Calculated properties

Al2SbAs (P-4m2), C on As's site, an ordered alloy by HSE06 → distance between C and its nearest neighbor Al in the 0 charge state 2.03 angstrom, displacement of C from the lattice site in charge state 0 0.00 angstrom, distance between C and its nearest neighbor Al in the -1 charge state 2.04 angstrom, displacement of C from the lattice site in charge state -1 0.00 angstrom